formula & space group & theory & result \\
\hline
Tl3Mn2GeCl9 & P-3m1 & r2SCAN+U+rVV10 shifted to the HSE06 gap & static refractive index n(0) 2.07; optical dielectric constant 4.27; real refractive index (589 nm) 2.14; long-wavelength refractive-index anisotropy 0.001; birefringence at 589 nm 0.003; Abbe value 19 \\
C$_{19}$H$_{15}$FeNO$_3$ & P$\bar{1}$ & r2SCAN+rVV10 shifted to the HSE06 gap & static refractive index n(0) 1.87; optical dielectric constant 3.50; real refractive index (589 nm) 1.95; long-wavelength refractive-index anisotropy 0.302; birefringence at 589 nm 0.375; E$_{onset}$ (direct absorption, α = 1/μm) 2.72 eV \\
NaV$_5$Se$_8$ (sodium vanadium selenide) & Cm & r2SCAN shifted to the HSE06 gap & static refractive index n(0) 3.56; optical dielectric constant 12.7; real refractive index (589 nm) 3.23; long-wavelength refractive-index anisotropy 0.131; birefringence at 589 nm 0.284; E$_{onset}$ (direct absorption, α = 1/μm) 0.96 eV \\
LiCaVF$_6$ (lithium calcium vanadium fluoride) & P312 & r2SCAN+U shifted to the HSE06 gap & static refractive index n(0) 1.47; optical dielectric constant 2.15; real refractive index (589 nm) 1.48; long-wavelength refractive-index anisotropy 0.012; birefringence at 589 nm 0.013; Abbe value 80 \\
C10H10Br2Cl4N2O2U & C2/m & r2SCAN shifted to the HSE06 gap + SOC & static refractive index n(0) 1.73; optical dielectric constant 3.01; real refractive index (589 nm) 1.77; long-wavelength refractive-index anisotropy 0.296; birefringence at 589 nm 0.315; Abbe value 27 \\
barium trisulfide & P$\bar{4}$2$_1$m & r2SCAN+rVV10 shifted to the HSE06 gap & static refractive index n(0) 2.39; optical dielectric constant 5.71; real refractive index (589 nm) 2.53; long-wavelength refractive-index anisotropy 0.137; birefringence at 589 nm 0.181; E$_{onset}$ (direct absorption, α = 1/μm) 2.61 eV \\
RbSc(SeO3)2 & P63mc & r2SCAN shifted to the HSE06 gap & static refractive index n(0) 1.76; optical dielectric constant 3.12; real refractive index (589 nm) 1.79; long-wavelength refractive-index anisotropy 0.160; birefringence at 589 nm 0.173; Abbe value 40 \\
BiBrCl$_2$ & Cm & r2SCAN+rVV10 shifted to the HSE06 gap & static refractive index n(0) 2.13; optical dielectric constant 4.52; real refractive index (589 nm) 2.23; long-wavelength refractive-index anisotropy 0.082; birefringence at 589 nm 0.099; Abbe value 15 \\